Simulation summary

With PBE0-D3(BJ)//ωB97X-D3(BJ), we obtain for the gas-phase dissociation Ru(CO)(CNMe) → Ru(CO) + CNMe (CNMe: methyl isocyanide) (remark: not checked against measurements; a ground state's spin is unsure) a bond dissociation energy at 0 K of 1.85 eV.
With ωB97M-V//ωB97X-D3(BJ), we obtain for gas-phase Ga(NH₂)₂ fragmentation yielding Ga(NH₂) and NH₂ (remark: not checked against measurements) a bond dissociation energy at 0 K of 1.56 eV.
Calculations on cleavage of the SiFI₂–Cl bond in gas-phase SiFClI₂ with ωB97M-V//ωB97X-D3(BJ) (remark: not checked against measurements) yield a bond dissociation energy at 0 K of 4.60 eV.
Calculations on cleavage of the HfHCl₂–H bond in gas-phase HfH₂Cl₂ with CCSD(T)//ωB97X-D3(BJ) (remark: not checked against measurements) yield a bond dissociation energy at 0 K of 3.30 eV.
With CCSD(T)//ωB97X-D3(BJ), we obtain for cleavage of the GaF₂–I bond in gas-phase GaF₂I (remark: not checked against measurements) a bond dissociation energy at 0 K of 2.95 eV.
With B2GP-PLYP-D3(BJ)//ωB97X-D3(BJ), we obtain for the gas-phase dissociation SiH2(CO) → SiH2 + CO (remark: not checked against measurements) a bond dissociation energy at 0 K of 1.04 eV.
Calculations on the gas-phase dissociation acnac → CH3C(O)CHC(CH3)NCH2 + H (parent molecule: the neutral radical of the 4-methylamino-3-penten-2-onato ligand) with r2SCAN-D4//ωB97X-D3(BJ) (remark: not checked against measurements) yield a bond dissociation energy at 0 K of 2.09 eV.
Calculations on the gas-phase dissociation MoCpCl → MoCp + Cl with ωB97M-V//ωB97X-D3(BJ) (remark: not checked against measurements) yield a bond dissociation energy at 0 K of 5.31 eV.
With r2SCAN-D4//ωB97X-D3(BJ), we obtain for the gas-phase dissociation InMe2(NMe3) → InMe2 + NMe3 (remark: not checked against measurements) a bond dissociation energy at 0 K of 0.68 eV.
Calculations on cleavage of the GeF₂–H bond in gas-phase GeHF₂ with PBE0-D3(BJ)//ωB97X-D3(BJ) (remark: not checked against measurements) yield a bond dissociation energy at 0 K of 1.03 eV.
With ωB97M-V//ωB97X-D3(BJ), we obtain for gas-phase WF₃(NH₂) fragmentation yielding WF₃ and NH₂ (remark: not checked against measurements; a ground state's spin is unsure) a bond dissociation energy at 0 K of 3.81 eV.
Calculations on the gas-phase dissociation SbH2(vinyl) → SbH(vinyl) + H with B2GP-PLYP-D3(BJ)//ωB97X-D3(BJ) (remark: not checked against measurements) yield a bond dissociation energy at 0 K of 2.65 eV.
With CCSD(T)//ωB97X-D3(BJ), we obtain for the gas-phase dissociation P(SiH3) → P + SiH3 (remark: not checked against measurements) a bond dissociation energy at 0 K of 2.54 eV.
Calculations on the gas-phase dissociation AlH3(PMe3) → AlH3 + PMe3 with B2GP-PLYP-D3(BJ)//ωB97X-D3(BJ) (remark: not checked against measurements) yield a bond dissociation energy at 0 K of 1.13 eV.
With B2GP-PLYP-D3(BJ)//ωB97X-D3(BJ), we obtain for cleavage of the GeF(OH)₂–F bond in gas-phase GeF₂(OH)₂ (remark: not checked against measurements) a bond dissociation energy at 0 K of 5.41 eV.
With r2SCAN-D4//ωB97X-D3(BJ), we obtain for the gas-phase dissociation ZnCl2(PMe3) → ZnCl2 + PMe3 (remark: not checked against measurements) a bond dissociation energy at 0 K of 1.14 eV.